The (001) surface of YRe2SiC in Cmcm was studied in r2SCAN, where its work function equals 3.51 eV. Ag2MgGeTe4 in I-42m (temperature: 900, bands: hse06, carriers: holes, doping: 19) was studied in derived from AMSET without the carriers' screening of phonons (r2SCAN's bands fitted to HSE06's, with spin-orbit coupling), and from the phonons' Boltzmann equation (r2SCAN), where its peak figure of merit with holes at 900 K for the lattice scaled from 300 K equals 2.10. The (10-10) surface of Co2Al2Si in P-3m1 (no spin) was studied in r2SCAN, where its surface energy equals 2.16 J/m2. Within HSE06+D3, Ag2ZnGeTe4 in Pc is found to have a computed band gap of 1.18 eV. Within r2SCAN+rVV10, NaMgAs in P4/nmm is found to have a net moment of 0.00 μB/atom. Within r2SCAN, Sr4TiMo3O12 in P4/mmm (wavelength: 633, thickness: 10) is found to have a redness a* of 8, a yellowness b* of 86, a chroma C* of 87, a share of sunlight that a flat surface absorbs of 52 %, a transmittance of daylight through a film 10 nm thick of 84 % and a width of the hyperbolic range of photon energy of 0.42 eV. Within r2SCAN+rVV10, ScBeSi in P63/mmc is found to have a net moment of 0.00 μB/atom. Within r2SCAN, CuBe2BS4 in Pmc21 is found to have a net moment of 0.00 μB/atom.